Simulation summary

- 4H-carborundum, platinum-for-silicon substitution, 4H phase, h site of the Si sublattice, -1 charge state, spin moment 3 μB: r²SCAN off-center displacement of Pt 0.01 Å
- zinc-blende gallium monoarsenide (F-43m), platinum-for-gallium substitution, net charge -1 e: r²SCAN (remark: rough, as its electronic state depends on the k-points) off-center displacement of Pt 0.03 Å
- zinc-blende Ge0.5Si0.5 (F-43m), platinum-for-silicon substitution, ordered host, defect in charge state 0: r²SCAN (remark: rough, as its electronic state depends on the k-points) off-center displacement of Pt 0.16 Å
- β-trisilicon tetranitride, platinum-for-silicon substitution, defect charge -4, Pt relaxes away from the ideal site: r²SCAN off-center displacement of Pt 0.81 Å